First-principles data

[transition-state theory on r2SCAN+rVV10] OH/NH-terminated β-Si3N4(0001) (6.0 OH/nm², 6.0 NH/nm²), etch step (*N)SiF3 + HCl(g) → *NH + SiClF3(g) (HCl breaking the last Si-N back bond; once the site has reacted with 2 HF), 1.50 nm² supercell (remark: this method missed its lab check on barriers; the reference surface relaxed to a lower form; the surface is metastable, as it has a lower form): log10 of the rate of passage through the TS in s⁻¹ per free site from the gas-phase reactant at 1 Torr and 25 °C = -7.1, log10 of the rate of passage through the TS in s⁻¹ per free site from the gas-phase reactant at 1 Torr and 250 °C = -3.2, log10 of the rate of passage through the TS in s⁻¹ per free site from the gas-phase reactant at 1 Torr and 600 °C = -0.9, log10(k/s⁻¹) for barrier crossing from the adsorbed state at 25 °C = -4.2, log10(k/s⁻¹) for barrier crossing from the adsorbed state at 250 °C = 2.8, log10(k/s⁻¹) for barrier crossing from the adsorbed state at 600 °C = 6.6
[ωB97M-V/SMD//B3LYP-D4] the aqueous cleavage of the Si-Sn bond of SiH3-SnH3 (a cluster model of SiGeSn) by HF2⁻, 3 further explicit waters, etchant at 1 mol/L, associative path (remark: this method missed its lab check; no saddle was found, so a constrained structure stands in for it): electronic energy of the second transition state (Si–Sn bond breaking) with respect to the isolated reactants = -0.4 kJ mol⁻¹
[r2SCAN+rVV10] polar Pca2₁ phase of Hf0.5Zr0.5O2 with 3.12 cat.% Ba and compensating vacancies on 1.56% of O sites, one Zr16Hf15BaO63 quasi-random supercell as a single-domain (111) film, equibiaxial strain of -3%, Voigt axes set with 1 on the long axis and 3 on the polarization vector counted from the fluorite structure (remark: not checked against measurements): piezoelectric stress coefficient e33 = -2.62 C/m², piezoelectric stress coefficient e31 = -1.23 C/m², piezoelectric stress coefficient e32 = -2.25 C/m², piezoelectric stress coefficient e15 = -0.13 C/m², piezoelectric stress coefficient e24 = 0.70 C/m²
[HSE06 (relaxed in HSE06)] interstitial O2 molecule in 3:1:1 amorphous In-Ga-Zn oxide (ratio In:Ga:Zn), void-adjacent site whose q = 0 configuration is triplet O2 with neither O metal-bound (remark: a learned potential made the glass; not checked against measurements, and a related check on crystals missed; one site in one model): transition level (0/-2) below Ec = 0.43 eV, acceptor level (0/-1) below Ec = 0.72 eV, double acceptor level (-1/-2) below Ec = 0.14 eV
[rev-vdW-DF2] Pt3I8 (space group #92) (remark: not checked against measurements): E_form (from solid Pt and I₂ gas) = -0.4 eV atom⁻¹
[HSE06 on r2SCAN+rVV10 geometries] polar orthorhombic (Pca21) HfO2 with Mg on 9.38% of the cation sites and compensating vacancies on 4.69% of the O sites, stress-free, one quasi-random Hf29Mg3O61 cell (remark: not checked against measurements): calculated bandgap energy (counting any defect levels) = 5.2 eV
[hybrid DFT (HSE06)] ZnGaInO4 (space group #10), vacancy on the oxygen sublattice, cation-ordered structure, O site coordinated by 1 Ga + 3 In, average distance 2.15 Å, total magnetic moment 0 μB for q = +2 and 1 μB for q = +1, metastable configuration for q = +1 (remark: one charge is never the lowest (negative U); from an extrapolated curve; such barriers missed their lab check, and real ones can be far lower): classical barrier for electron capture at charge state +2 (configuration-coordinate diagram) = 0.11 eV, Marcus barrier for electron capture in charge state +2 = 0.12 eV, activation barrier for capture of a hole at charge +1, Marcus model = 1.21 eV
[DFT (r2SCAN)] IrAl (space group Pm-3m), interstitial Al, Al-Ir dumbbell on Ir's site, oriented about ⟨110⟩: Ω_rel (supercell size: 108 sites) = 27.5 Å3, net atomic charge of interstitial Al from Bader analysis = 2.06 e
[rev-vdW-DF2] HfO2(001) (monoclinic, hydroxylated, 7.6 bridging OH/nm²), band of the O-H stretch of hydrogen-bonded OH bonded to two Hf (2 modes per cell) at the reacting site before the step O-H* + SiMe3(NMe2) → O-SiMe3* + HNMe2, 1.1 nm² supercell: ⟨d⟩ of the stretching bonds = 0.995 Å
[r2SCAN + T-matrix and Boltzmann transport] BN (space group #216), chlorine replacing nitrogen, 1×10²⁰ cm⁻³ of defects in the +2 charge state, neglecting phonon-carrier scattering (remark: this method missed its lab check on dopants that give free carriers; the defect's scattering is probably a little low): mean defect-induced phonon scattering rate at 3 THz = 0.11 ns⁻¹, mean defect-induced phonon scattering rate at 4 THz = 0.37 ns⁻¹, mean defect-induced phonon scattering rate at 6 THz = 2.4 ns⁻¹, mean defect-induced phonon scattering rate at 8 THz = 12 ns⁻¹, mean defect-induced phonon scattering rate at 12 THz = 220 ns⁻¹, mean defect-induced phonon scattering rate at 16 THz = 120 ns⁻¹
[DFT (r2SCAN)] GaAs (space group F-43m) doped with Mg to 1.4×10²¹ cm⁻³ (6.25% substitution of Ga), ordered array of charge-neutral dopants, undoped r2SCAN cell parameters, dopant point group -43m (remark: not checked against measurements): mean bond distance between the magnesium atom and its first neighbours = 2.537 Å, magnitude of the Mg off-centring from the lattice site = 0.00 Å, avg. NN bond length of the replaced host atom (undoped) = 2.454 Å
[hybrid DFT (HSE06)] CuAu-type GaInAs2, phosphorus hopping between interstitial positions, an ordered alloy, path: the lowest for long-range travel within one plane, charge +1 (remark: a rival form or path lies close; not checked against measurements): lowest principal value of the migration dipole tensor, P_saddle − ⟨P_ground⟩ with the ground state averaged over its orientations (positive when it dilates the lattice) = -5.2 eV, middle eigenvalue of ΔP = P_saddle − ⟨P_ground state⟩, with ⟨ ⟩ the average over orientations (positive for lattice expansion) = -2.0 eV, largest eigenvalue of ΔPij = Pij(saddle) − ⟨Pij(ground state)⟩ averaged over orientations (positive for lattice expansion) = 2.7 eV